First-principles data

DFT-r2SCAN run on Ba2RhHfO6 (Fm-3m) finished: Curie temperature = 236 K, mean field temperature = 303 K, Curie Weiss temperature = 303 K, magnon bandwidth = 214 meV